Calculated properties

Crystal	Space group	Functional	Computed band gap [eV]
ordered InGa0.5Al0.5O3	No. 8	PBE+D3(BJ)	1.51